{"formula": "interfacial Ni_Pt in PtSi(001)/Si(001)", "case": "0.84 x 10^14 cm^-2", "xc": "r²SCAN", "remark": "another sort of site lies lower; an idealized interface; this method failed its lab check", "segregation energy E_seg from the PtSi interior [eV]": 0.01}
{"formula": "substitutional In at the SiO2/Si(001) interface, Si site, rough interface model", "case": "0.42 x 10^14 cm^-2", "xc": "r²SCAN", "remark": "an idealized interface; this method failed its lab check", "energy of segregation from the silicon interior to the interface [eV]": -0.45}
{"formula": "substitutional N on the Si site at the type-A CoSi2/Si(111) interface", "case": "1.95 x 10^14 cm^-2", "xc": "HSE", "remark": "another sort of site lies lower; the contact is strongly strained; an idealized interface; the same calculation in r2SCAN failed its lab check", "segregation energy E_seg from the CoSi2 interior [eV]": -2.08}
{"formula": "H as an interstitial at the interface of Al(001) on Ge(001)", "case": "1.55×10¹⁴ per cm²", "xc": "HSE", "remark": "an idealized interface; the same calculation in r2SCAN failed its lab check", "energy of segregation from the germanium interior to the interface [eV]": -1.31, "energy of segregation from the aluminum interior to the interface [eV]": -0.30, "E(impurity in Al) − E(impurity in Ge) [eV]": -1.01, "ΔΦBn (doped − undoped) [eV]": -0.03}
{"formula": "substitutional Be on the Ga or In site at the In0.25Ga0.75As/GaAs(001) heterointerface", "case": "1.56 x 10^14 cm^-2", "xc": "HSE", "segregation energy E_seg from the GaAs interior [eV]": -0.09, "segregation energy E_seg from the In0.25Ga0.75As interior [eV]": 0.00, "impurity energy difference (In0.25Ga0.75As bulk minus GaAs bulk) [eV]": -0.09}
{"formula": "germanium replacing silicon at the interface between TiN(001) and Si(001)", "case": "1.35 x 10^14 cm^-2", "xc": "r²SCAN", "remark": "an idealized interface; this method failed its lab check", "energy of segregation from the silicon interior to the interface [eV]": -0.16, "ΔΦBn (doped − undoped) [eV]": -0.01}
{"formula": "In in place of Ge or Si at the interface of Si0.5Ge0.5 on Si(111)", "case": "0.65×10¹⁴ per cm²", "xc": "r²SCAN", "remark": "the alloy is an ordered stand-in", "energy of segregation from the silicon interior to the interface [eV]": -0.18, "segregation energy E_seg from the Si0.5Ge0.5 interior [eV]": 0.06}
{"formula": "GaAs/Ge(001) heterojunction with In replacing an interfacial Ge atom", "case": "1.55 x 10^14 cm^-2", "xc": "r²SCAN", "energy of segregation from the germanium interior to the interface [eV]": -0.69}